First-principles data

LAK run on hexagonal LuPtAs (P6₃/mmc, No. 194) finished: DOS near EF (about ±0.4 eV) = 0.217 states/eV per atom
r2SCAN run on Sr2Ca6IrPd (Fm-3m) finished: DOS near EF (about ±0.4 eV) = 0.685 states/eV per atom
HSE06 run on tetragonal SrMgAlSn₂ (I4̄m2, No. 119), Bi_Sn, 1-in-10 replacement finished: DOS near EF (about ±0.4 eV) = 0.290 states/eV per atom
r2SCAN+SOC run on Sr4Ca3Au2 (C2/m), neutral N interstitial, 27-atom cell finished: DOS near EF (about ±0.4 eV) = 0.800 states/eV per atom